Simulation summary

Q: What does DFT-r2SCAN give for Mn2Ni3Si (space group P63/mmc)?
A: The imaginary dielectric function ε_2 (interband only) at 0.5 eV is 66, the imaginary dielectric function ε_2 (interband only) at 0.75 eV is 49, the imaginary dielectric function ε_2 (interband only) at 1 eV is 39, the imaginary dielectric function ε_2 (interband only) at 1.25 eV is 42, the imaginary dielectric function ε_2 (interband only) at 1.5 eV is 39 and the imaginary dielectric function ε_2 (interband only) at 2 eV is 19.

Task: estimate the DFT-r2SCAN result for Y₂MgPd₅Zn₂ (space group P4/mbm).
Answer: imaginary dielectric function ε_2 (interband only) at 0.5 eV 71, imaginary dielectric function ε_2 (interband only) at 0.75 eV 53, imaginary dielectric function ε_2 (interband only) at 1 eV 40, imaginary dielectric function ε_2 (interband only) at 1.25 eV 31, imaginary dielectric function ε_2 (interband only) at 1.5 eV 24 and imaginary dielectric function ε_2 (interband only) at 2 eV 13

Task: estimate the DFT-r2SCAN result for SrLaAg₂ (space group Fm3̄m).
Answer: imaginary dielectric function ε_2 (interband only) at 0.5 eV 84, imaginary dielectric function ε_2 (interband only) at 0.75 eV 35, imaginary dielectric function ε_2 (interband only) at 1 eV 15, imaginary dielectric function ε_2 (interband only) at 1.25 eV 10, imaginary dielectric function ε_2 (interband only) at 1.5 eV 7.1 and imaginary dielectric function ε_2 (interband only) at 2 eV 11

Q: What does DFT-r2SCAN give for Sc2VCo3 (space group R-3m)?
A: The imaginary dielectric function ε_2 (interband only) at 0.5 eV is 46, the imaginary dielectric function ε_2 (interband only) at 0.75 eV is 36, the imaginary dielectric function ε_2 (interband only) at 1 eV is 34, the imaginary dielectric function ε_2 (interband only) at 1.25 eV is 36, the imaginary dielectric function ε_2 (interband only) at 1.5 eV is 31 and the imaginary dielectric function ε_2 (interband only) at 2 eV is 25.

Q: What does r²SCAN+rVV10 give for Bi₃Se₂S₂ (space group C2/m)?
A: The imaginary dielectric function ε_2 (interband only) at 0.5 eV is 16, the imaginary dielectric function ε_2 (interband only) at 0.75 eV is 5.3, the imaginary dielectric function ε_2 (interband only) at 1 eV is 7.4, the imaginary dielectric function ε_2 (interband only) at 1.25 eV is 6.9, the imaginary dielectric function ε_2 (interband only) at 1.5 eV is 6.2 and the imaginary dielectric function ε_2 (interband only) at 2 eV is 8.1.

Q: What does DFT-r2SCAN give for BaRhZnGa₂ (space group P4/mmm)?
A: The imaginary dielectric function ε_2 (interband only) at 3 eV is 18 and the imaginary dielectric function ε_2 (interband only) at 5 eV is 6.9.

Q: What does DFT-r2SCAN give for Sr₂Rh₄PtSn₃ (space group P4̄m2)?
A: The imaginary dielectric function ε_2 (interband only) at 3 eV is 9.6 and the imaginary dielectric function ε_2 (interband only) at 5 eV is 4.7.

Task: estimate the DFT-r2SCAN result for ScMg3 (space group P4/mmm).
Answer: imaginary dielectric function ε_2 (interband only) at 0.5 eV 78, imaginary dielectric function ε_2 (interband only) at 0.75 eV 41, imaginary dielectric function ε_2 (interband only) at 1 eV 22, imaginary dielectric function ε_2 (interband only) at 1.25 eV 19, imaginary dielectric function ε_2 (interband only) at 1.5 eV 21 and imaginary dielectric function ε_2 (interband only) at 2 eV 15